Computed values

| formula | system | functional | result |
|---|---|---|---|
| hexagonal La2O3 | Si_La-N_O complex, charge -2, at a 6-fold site of O, C1 but nearly Cs symmetry, atom: the defect's N, with 1 Si, 5 La and 4 O as neighbours | r2SCAN meta-GGA | on-site force constant (stiffest axis, with all other atoms held) 17.7 eV/Å²; on-site force constant (middle axis, with all other atoms held) 7.61 eV/Å²; on-site force constant (softest axis, with all other atoms held) 7.32 eV/Å² |
| pristine (111) facet of Al | ordered monolayer of the thiol C6HF5S (R-SH → RS* + ½ H2, R = pentafluorophenyl), 3.63 molecules per nm², 2 per cell | rev-vdW-DF2 | mean number of bonds to the surface 2 per molecule; mean bond length from the molecule's S to the surface's Al 2.47 Å |